First-principles data

wurtzite GaN (P63mc), Zn on Ga's site next to Zn on Ga's site, charge 0, spin 1, about Cs symmetry, nucleus: Ga with 4 N at 1.92 to 1.95 Å, 3.7 Å from the atom with the most spin, mean of 2 alike by DD-PBE0 on HSE06 geometries (remark: probably depends on the cell's size) -> ⁶⁹Ga quadrupole coupling constant -5.92 MHz, local spin population from Voronoi analysis -0.002 electrons
monoclinic Ga2O3, defect pair of a S-on-O substitution and a S-on-O substitution, charge +1, spin 1/2, on the O site with 3 Ga at a mean 1.91 Å and the O site with 3 Ga at a mean 1.91 Å, about Ci symmetry, nucleus: Ga with 5 O at 1.91 to 2.12 Å and 1 S at 2.31 Å, 2.31 Å from the atom with the most spin, mean of 2 alike by PBEsol on HSE06 geometries (remark: this charge is never the stable one) -> ⁶⁹Ga quadrupole coupling constant -12.1 MHz, local spin population from Voronoi analysis 0.000 electrons